Calculations on Cr2Pd8As in Immm with r2SCAN yield a magnitude of C$_{Q}$(As) of 82.4 MHz and a highest pure quadrupole resonance frequency of arsenic of 42.8 MHz.